According to HSEsol, Ge2Si3 (C2/c) has a calculated band gap of 1.0 eV.
At the DFT (LDA) level, a (001)-oriented surface of TaNb₂ (I4/mmm, #139) (t_film = 19.7 Å) shows a calculated band gap of 0.0 eV.
At the r²SCAN+SOC level, a (110)-oriented surface of Mg₃IrAu₂ (P4/mmm, #123) (t_film = 6.6 Å) shows an E_vac − E_F of 4.2 eV.
At the DFT-PBEsol level, a (010)-oriented surface of Hf₃WC₄ (C2/m, #12) (t_film = 8.0 Å) shows a DOS within ~0.2 eV of E_F of 0.331 states/eV per atom.
At the hybrid DFT (HSE06) level, La₂AgAs₂O (C2/m, #12) shows a mean separation ⟨d⟩ between oxygen and its 4 closest neighbors of 2.424 Å.
At the DFT-PBEsol level, ScB₄ (P4/mbm, #127) shows a cell volume per atom of 9 Å3/atom.
At the hybrid DFT (HSE06) level, Sc3SiSe2 (Immm) shows a DOS within ~0.4 eV of E_F of 0.272 states/eV per atom, a G_H of 57.90 GPa, a Hill Young's modulus E_H of 141.7 GPa and a polycrystalline Poisson's ratio ν (Hill average) of 0.224.
According to hybrid DFT (HSE06), a (110)-oriented surface of Ba₂YOsO₆ (Fm3̄m, #225) (t_film = 11.8 Å) (remark: not the ground state; doubtful) has an electron affinity of 3.4 eV.